First-principles data

When a neutral nitrogen-site vacancy (next to 1 Al, 2 Ga and 1 Y) in YGaAl2N4 in Pm (32-atom cell) is calculated with DD-r2SCANH, the calculated occupied-unoccupied gap is 1.388 eV, the M_tot per cell is 1 μ_B and the largest local magnetic moment (spin contribution) is 0.067 μ_B. We ran DD-RSH-CAM on neutral antisite tantalum on the gallium sublattice in TaNiGa in F-43m (24-atom cell) and found that its calculated occupied-unoccupied gap is 0.054 eV, its M_tot per cell is 2.002 μ_B and its largest local magnetic moment (spin contribution) is 0.559 μ_B. When neutral antisite arsenic on the antimony sublattice (site 5 of 6) in Ga2Al2AsSb3 in Cm (48-atom cell) is calculated with PBEsol (remark: doubtful: it relaxed to a cell whose proportions differ from the given one's by over 8%), the calculated occupied-unoccupied gap is 0.000 eV. When a neutral iron-site vacancy (site 1 of 2) in tavorite LiFeSO4F (32-atom cell) is calculated with HISS, the calculated occupied-unoccupied gap is 1.789 eV, the M_tot per cell is 6 μ_B and the largest local magnetic moment (spin contribution) is 4.211 μ_B. When WMo2VTe8 in P-6m2 is calculated with r2SCAN+rVV10, the calculated occupied-unoccupied gap is 0.090 eV. When a substitutional lutetium impurity at the barium site in Ba2LaRuO6 in P-1 (1 in 6) is calculated with HISS (remark: not the ground state), the calculated occupied-unoccupied gap is 0.870 eV and the M_tot per cell is 8 μ_B. When a substitutional bismuth impurity at the tellurium site in Ag2SnSe2Te in Cm (1 in 6) is calculated with vdW-DF2, the calculated occupied-unoccupied gap is 0.000 eV. We ran PBEsol on Ni substituting for Ag (site 4 of 4) in Ag4CdGe2S7 in Cc (1 in 8) and found that its calculated occupied-unoccupied gap is 0.000 eV. When a neutral At vacancy (next to 1 Mg and 2 Sn) in a sheet of MgSnAt4 (36-atom cell) is calculated with HSE06, the calculated occupied-unoccupied gap is 0.985 eV, the M_tot per cell is 1 μ_B and the largest local magnetic moment (spin contribution) is 0.189 μ_B. We ran PBEsol on a neutral indium-site vacancy (site 3 of 3) in In3Ga4AsSb6 in P1 (28-atom cell) and found that its calculated occupied-unoccupied gap is 0.000 eV. When Te substituting for Zn in wurtzite ZnO in P63mc (5.56% Te) is calculated with HSE06, the calculated occupied-unoccupied gap is 1.262 eV. When a substitutional phosphorus impurity at the oxygen site in CsO in Cmce (1 in 16) is calculated with TASK, the calculated occupied-unoccupied gap is 0.857 eV. We ran PBEsol on a neutral Ge interstitial in Sn4GeS4Se in Cm (30-atom cell) and found that its calculated occupied-unoccupied gap is 0.000 eV. We ran DSH on Au substituting for V (10-fold site) in SrV3O7 in Pmmn (8.33% Au) and found that its calculated occupied-unoccupied gap is 2.684 eV, its M_tot per cell is 8 μ_B and its largest local magnetic moment (spin contribution) is 0.834 μ_B. We ran HSE06 on a substitutional phosphorus impurity at the sulfur site in LiAuS2 in C2/m (8.33% P) (remark: doubtful: the moment doesn't fit the electron count, so bands are partly filled on this k-mesh) and found that its calculated occupied-unoccupied gap is 0.000 eV, its M_tot per cell is 0.500 μ_B and its largest local magnetic moment (spin contribution) is 0.330 μ_B. When a neutral scandium-site vacancy (site 2 of 4) in Sc5Al3N8 in P2/m (32-atom cell) is calculated with HSE06, the calculated occupied-unoccupied gap is 0.000 eV.